DFT results

According to DFT-HSE06, substitutional Zn on the Co site in LaIrCoSi2 (I-4m2) (1-in-5 replacement) (remark: doubtful: it includes the strain energy of another functional's geometry) has a ΔE_sub of 0.9 eV. At the BEEF-vdW level, substitutional Si on the Al site (9-fold site) in La3NiAl5 (P31m) (1-in-15 replacement) (remark: doubtful: it includes the strain energy of another functional's geometry) shows a ΔE_sub of -0.6 eV. At the DFT-HSE06 level, substitutional O on the N site (site 4 of 4) in Ti5VN3 (Cmmm) (1-in-12 replacement) shows a ΔE_sub of -1.3 eV. According to DFT-HSE06, substitutional Se on the Te site (site 3 of 5) in TlGe3SbTe5 (Cm) (1-in-15 replacement) (remark: doubtful: it includes the strain energy of another functional's geometry) has a ΔE_sub of -0.1 eV. According to DFT-r2SCAN, substitutional Cr on the Sn site in MnCo2Sn (Fm-3m) (1-in-8 replacement) (remark: doubtful) has a ΔE_sub of 0.7 eV. According to DFT-PBEsol, substitutional Te on the Sb site in InGa4As4Sb (Imm2) (1-in-5 replacement) (remark: doubtful) has a ΔE_sub of -0.1 eV. At the r2SCAN+rVV10 level, substitutional Mo on the Ti site (6-fold site) in Ti2Ni (Fd-3m) (1-in-16 replacement) shows a ΔE_sub of 0.7 eV. At the DFT-PBEsol level, substitutional Ti on the Sc site in ScNi2AsO6 (R3) (1-in-4 replacement) shows a ΔE_sub of 1.8 eV. According to r2SCAN+SOC, Mg substituting for Ti in Ti2GaC MAX phase (P63/mmc) (1 in 16) (remark: doubtful: it includes the strain energy of another functional's geometry) has a ΔE_sub of 2.4 eV. At the MACE-MPA-0 (machine-learned potential) level, Bi substituting for Cu (site 1 of 2) in Cu3SbS4 (Pmn21) (1 in 12) shows a ΔE_sub of 0.7 eV. At the DFT-r2SCAN level, Ge substituting for Cu (site 3 of 3) in η2-AlCu (C2/m) (1 in 15) shows a ΔE_sub of 2.0 eV. At the TM level, substitutional As on the Hg site in hexagonal mercuric oxide (1-in-12 replacement) (remark: doubtful: it includes the strain energy of another functional's geometry) shows a ΔE_sub of -0.9 eV. According to DFT-PBEsol, substitutional S on the Se site (site 2 of 4) in KAsSe2 (Cc) (1-in-16 replacement) has a ΔE_sub of -0.1 eV. According to DFT-r2SCAN, Zn substituting for Sn in Ba4CaAl5Sn (P-6m2) (1 in 4) has a ΔE_sub of 2.2 eV. According to rVV10, substitutional I on the Se site (site 2 of 4) in InGa3Se4 (Pmm2) (1-in-16 replacement) has a ΔE_sub of 0.9 eV. At the DFT-PBEsol level, substitutional Ca on the Na site in Rb2Na2ThO4 (C2/m) (1-in-6 replacement) shows a ΔE_sub of -1.4 eV.